DFT results

Q: What does r²SCAN give for tetragonal V3Cr2 in I4/mmm?
A: The Fermi-level density of states is 0.96 per eV per atom.